{"formula": "As dangling bond (backed by one Al, one Ga and one In) with Se in place of the As near the interface of Al2O3 on As-terminated In0.5Ga0.5As(001)", "case": "in the In0.5Ga0.5As, 1.1 Å away from interface 1 with Al2O3, top (001) face, arsenic termination", "xc": "HISS", "remark": "one site in one model; not checked against measurements", "passivation reaction energy (negative if exothermic) exchanging atoms with trigonal Se and grey As (Fermi level at mid-gap of In0.5Ga0.5As) [eV]": -1.08}